Computed values

crystal; space group; case; method; remark; result
ruthenium monosilicide; Pm-3m; bromine trapped by the silicon vacancy, Br adjacent to 8 Ru and 6 Si; r2SCAN; rough, from a coarse k-mesh; V_rel 9.4 Å³
uncovered (110) face of tungsten; -; "band of the up-and-down vibration of H bonded to three W (mixed with the in-plane vibration of H bonded to three W; one mode per cell) at the reacting site after the step aniline → NHPh* + H* (aniline dissociates at a bond to H), lateral cell size 1.1 nm²"; r2SCAN+rVV10; the product may have lower forms; assigned motion's contribution to the vibrational band 51 %
indium aluminum phosphide (InAlP₂); P-4m2; interstitial Pt (Ptᵢ); r2SCAN with HSE06 band edges; "a lower state may be missing; spin-orbit coupling matters here, and is left out; less sure for a partly filled d or f shell"; "(+1/0) charge transition level above the VBM 0.55 eV; (+1/0) charge transition level below the CBM 1.72 eV"
reaction of PtF₅I with HI to form PtF₄I₂ and HF in the gas phase; -; -; r2SCAN-D4//ωB97X-D3(BJ); "the same calculation in ωB97M-V missed its lab check on transition metals' reaction enthalpies; strong spin-orbit coupling is left out"; 298 K reaction enthalpy -129.6 kJ/mol